{"formula": "TiMoS2Te2", "sg": "P3m1", "xc": "r2SCAN+rVV10", "ρ [g/cc]": 5.720, "average nearest-neighbor distance [Å]": 2.533, "a-axis length [Å]": 3.439, "lattice parameter c [Å]": 13.13, "average distance from Te to its 3 nearest neighbors [Å]": 2.752}
{"formula": "ordered In0.25Al0.5Ga0.25As0.5Sb0.5", "sg": "P1", "xc": "DFT-HSE06", "ρ [g/cc]": 4.831, "average nearest-neighbor distance [Å]": 2.540, "a-axis length [Å]": 6.015, "cell length b [Å]": 6.020, "lattice parameter c [Å]": 7.335, "average distance from As to its 4 nearest neighbors [Å]": 2.522}